First-principles data

compound & space group & system & measured & theory & remark & calculated electronic band gap [eV] \\
\hline
Al$_5$GaInAs$_7$ & #160 & - & - & DD-r²SCANH & - & 1.71 \\
MgSrO$_2$ & #63 & - & - & PBEsol & - & 3.56 \\
IrCu$_2$Mn$_3$Si$_6$ & #12 & - & - & r2SCAN & - & 0.00 \\
SnIn$_2$SrO$_6$ & #148 & biaxially strained by +1% in the (0001) plane & - & r²SCANh & - & 3.66 \\
C$_2$N$_2$Se$_3$ & #62 & - & - & DD-r²SCANH & - & 3.84 \\
Ni$_2$Pt$_3$Ti$_5$Ge$_5$ & #5 & P = 15 GPa & - & HSE12 & - & 1.24 \\
GaMnInCl$_6$ & #149 & (10-11)-layered antiferromagnetic order & - & HSE06 & - & 2.97 \\
TaPdF$_6$ & #225 & P = 6 GPa & - & r2SCAN & - & 0.00 \\
CsInBiH & P3m1 & -2% biaxial strain in the (0001) plane & - & BLYP & doubtful & 0.00 \\
TiIr & P4/mmm & -2.4% uniaxial strain along [001] & unstrained TiIr (phase not stated): band gap = 0 eV (a metal, no gap) & r2SCAN & - & 0.00 \\
CrSrO$_2$ & #123 & biaxially strained by +1% in the (100) plane & - & r2SCAN & - & 0.63 \\
Pd3Te8 & R-3 & - & - & r2SCAN & - & 0.00 \\
WTaSi$_3$C$_5$ & #156 & - & - & HSE06 & - & 0.00 \\
CuNCO & #8 & +3.6% strain along the [010] axis, no transverse cell relaxation & - & PBEsol & - & 2.20 \\
C$_6$Br$_4$O$_6$Ru$_2$ & #12 & [100]–[010] shear strain: +1.2% & - & r²SCAN+D3(BJ) & - & 2.59 \\
fluorite americium dioxide & - & biaxially strained by +2.25% in the (001) plane, cell otherwise fixed & - & PBEsol & doubtful & 0.00 \\
TaPt2Se3Te3 & Cm & - & - & rVV10 & - & 0.00 \\
C$_{10}$H$_{18}$Br$_2$N$_4$S$_2$Sn & #2 & -1.2% axial strain in the [010] direction & - & HISS & doubtful: the cell's symmetry or starting geometry may have kept it from a lower structure & 4.92 \\
GaInO$_3$ & #15 & - & GaInO3 (β-Ga2O3 type, C2/m): band gap = 3.3 eV (approximate) & SCAN+rVV10 & - & 1.98 \\
RbCs$_2$AsF$_6$ & #225 & biaxially strained by -1.2% in the (110) plane & - & HSE06 & - & 5.76 \\
SnPb$_2$Zn$_2$Se$_5$ & #139 & P = 4 GPa & - & r2SCAN & - & 0.00 \\
RhScGe & #189 & - & - & r2SCAN & - & 0.00 \\
eriochalcite (H$_4$CuO$_2$Cl$_2$) & - & P = 5 GPa & - & PBEsol0 & - & 3.90 \\
Zr6RuIn2 & P-62m & - & - & HSE06 & - & 0.00 \\